{"compound": "CaF2-type PtAl2", "method": "WC", "elastic constant C44 [GPa]": 42.54}
{"compound": "Mo2Co intermetallic", "space_group": "#225", "method": "r2SCAN meta-GGA", "remark": "not the ground state; doubtful", "net moment [μB per atom]": 0.52}
{"compound": "CdHgSeTe", "space_group": "R3m", "system": "+2% biaxial strain in the (0001) plane", "method": "Stillinger-Weber (force field)", "energy relative to the unstrained cell [meV/atom]": 6.336, "mean in-plane stress, positive in tension [GPa]": 1.631}
{"compound": "ordered ZrGa1.5Al1.5", "space_group": "#119", "system": "(001) biaxial strain, ε = -1.6%", "method": "DFT (PBEsol)", "volume [Å³ per atom]": 16.4}